[r2SCAN molecular dynamics] bare bixbyite Y2O3(111), recoil ejection of O from the surface, 1.94 nm² slab at 0 K, O launched at 11.09 eV along the outward normal from 1.36 Å below the top atom, 4 bonds to substrate Y, single run: atomic-sphere magnetic moment of the O at t = 4.7 fs = 0.00 μ_B, atomic-sphere magnetic moment of the O at t = 9.56 fs = 0.00 μ_B, atomic-sphere magnetic moment of the O at t = 13.92 fs = 0.00 μ_B, atomic-sphere magnetic moment of the O at t = 19.81 fs = 0.38 μ_B, atomic-sphere magnetic moment of the O at t = 26.75 fs = 0.67 μ_B, atomic-sphere magnetic moment of the O at t = 33.46 fs = 0.75 μ_B